| crystal | space group | functional | result |
|---|---|---|---|
| Fe<sub>6</sub>GaTl | #123 | PET-OMat-S (machine-learned potential) | volume per atom 13 A^3/atom |
| Rb2Sc2As2S | I4/mmm | LAK | N(E) within ~0.2 eV of E<sub>F</sub> 0.221 states/eV per atom |
| In<sub>2</sub>GeS<sub>5</sub> | #1 | r²SCAN | conduction-band effective mass 0.31 m₀ |
| ZrTa2Si2 | P4/mbm | r²SCAN-L | volume per atom 17 A^3/atom |